Computed values

compound  system  theory  remark  result
F/H-terminated GaN(101̄0) (F on every top Ga, H on every top N) with 6.1 HF nm⁻² adsorbed  reaction HF(g) → HF(surface, split or whole), 0.99 nm² cell  RPBE//r2SCAN+rVV10  not checked against measurements; a rebuilt layer, which a real surface needn't reach  ΔEr averaged over coverage from 0 to this value -0.39 eV; average reaction energy from 4.1 per nm² to this coverage -0.61 eV
initially clean β-Si₃N₄(101̄0) with 0.8 N/nm² replaced by Br (3 Br per N)  reaction N(surface) + 3/2 Br2(g) → 3 Br(surface) + 1/2 N2(g), 1.32 nm² cell  rev-vdW-DF2//r2SCAN+rVV10  not checked against measurements; a rebuilt layer, which a real surface needn't reach  ΔEr averaged over coverage from 0 to this value -7.53 eV